In-Zn-O in the amorphous phase (In:Zn at. ratio 5:1), In atom (neighbours O at 2.07, 2.13, 2.18 and 2.19 Å; H at 1.85 Å; nearest metal In at 3.15 Å; 1.85 Å from the defect) at an O vacancy holding two H (charge 0; as two H on metals; the missing O was bonded to 3 In; nearest metals In at 2.0 Å, In at 2.1 Å, In at 2.2 Å, In at 3.3 Å and Zn at 3.3 Å); LAK on r2SCAN geometries (remark: such values missed their lab check, which had only other elements; a learned potential made the glass); nuclear quadrupole interaction constant C_Q(¹¹⁵In): 136 MHz; asymmetry parameter of the nuclear quadrupole interaction: 0.78
amorphous In-Ga-Zn-O (In:Ga:Zn = 3:2:1), In atom (bonded to 5 O at 2.05 to 2.33 Å), undefected host, quenched structure no. 5; HSE06 on r2SCAN geometries (remark: such values missed their lab check, which had only other elements; a learned potential made the glass); nuclear quadrupole interaction constant C_Q(¹¹⁵In): -335 MHz